Calculated properties

Task: estimate the transition-state theory on HSE06-D3(BJ)//r2SCAN+rVV10 result for the etch step (*Ge)(*GeH)2Ge(OH) + H2O(g) → (*Ge)(*GeH)Ge(OH)2 + *GeH2 (H2O breaking the Ge-Ge chain bond) on Ge(110) with a monolayer of H (one on each outermost Ge atom) (1.36 nm² cell) (remark: r2SCAN+rVV10 missed its lab check on barriers).
Answer: log10 of the reaction rate per free site in s⁻¹ from the gas phase at 1 Torr and 25 °C -28.8, log10 of the reaction rate per free site in s⁻¹ from the gas phase at 1 Torr and 250 °C -15.7, log10 of the reaction rate per free site in s⁻¹ from the gas phase at 1 Torr and 600 °C -8.6, log10 k (k in s⁻¹, reaction from the adsorbed state, 25 °C) -24.6, log10 k (k in s⁻¹, reaction from the adsorbed state, 250 °C) -9.5 and log10 k (k in s⁻¹, reaction from the adsorbed state, 600 °C) -1.5

Q: What does transition-state theory on rev-vdW-DF2//r2SCAN+rVV10 give for the reaction N2H4(g) + H* → N2H3* + H2(g) (exchange with a surface group; the molecule's H atom bonds to the surface group's H atom, and the rest of the molecule stays on the surface) at a surface Ga atom on otherwise clean GaN(10-10) (1.32 nm² cell) (remark: not checked against measurements)?
A: The log10 of the reaction rate per free site in s⁻¹ from the gas at 1 Torr and 700 °C is 2.0, the log10 of the reaction rate per free site in s⁻¹ from the gas at 1 Torr and 900 °C is 2.0, the log10 of the reaction rate per free site in s⁻¹ from the gas at 1 Torr and 1100 °C is 1.9, the log10 of the surface reaction rate constant in s⁻¹, starting from the adsorbed state, at 700 °C is 4.3, the log10 of the surface reaction rate constant in s⁻¹, starting from the adsorbed state, at 900 °C is 5.9 and the log10 of the surface reaction rate constant in s⁻¹, starting from the adsorbed state, at 1100 °C is 7.0.

Task: estimate the transition-state theory on HSE06-D3(BJ)//r2SCAN+rVV10 with a ωB97M-V cluster correction result for the reaction O-WCl4* + H2O2 → O-WCl3(OOH)* + HCl (co-reactant's ligand exchange; following O-H* + WCl5 → O-WCl4* + HCl; the grafted W is bonded to one O and one OH of the surface) on α-cristobalite SiO2(101) with single silanols (one OH per surface Si) at 4.9 per nm² (1.63 nm² cell) (remark: r2SCAN+rVV10 missed its lab check on barriers; a lower path may exist; the saddle may be that of another motion).
Answer: log10 of the reaction rate per free site in s⁻¹ from the gas at 1 Torr and 300 °C 2.2, log10 of the reaction rate per free site in s⁻¹ from the gas at 1 Torr and 400 °C 2.2, log10 of the surface reaction rate constant in s⁻¹, starting from the adsorbed state, at 100 °C -1.6, log10 of the surface reaction rate constant in s⁻¹, starting from the adsorbed state, at 200 °C 1.7, log10 of the surface reaction rate constant in s⁻¹, starting from the adsorbed state, at 300 °C 3.8 and log10 of the surface reaction rate constant in s⁻¹, starting from the adsorbed state, at 400 °C 5.3

Task: estimate the transition-state theory on r2SCAN+rVV10 result for the etch step SF6(g) → 2 F (each on 2 Sr) + SF4 (on 1 Sr), where the SF4 is held only through its F, with no bond from its S to the surface (SF6 breaking its S-F bond) on clean SrO-terminated (001) surface of tetragonal SrTiO3 (1.21 nm² cell) (remark: not checked against measurements; a spin crossing wasn't calculated).
Answer: log10 of the reaction rate per free site (s⁻¹) from the gas at 1 Torr and 25 °C -0.1, log10 of the reaction rate per free site (s⁻¹) from the gas at 1 Torr and 250 °C 1.7, log10 of the reaction rate per free site (s⁻¹) from the gas at 1 Torr and 600 °C 3.0, log10 of the surface reaction rate constant in s⁻¹ at 25 °C, from the adsorbed state 6.2, log10 of the surface reaction rate constant in s⁻¹ at 250 °C, from the adsorbed state 9.5 and log10 of the surface reaction rate constant in s⁻¹ at 600 °C, from the adsorbed state 11.4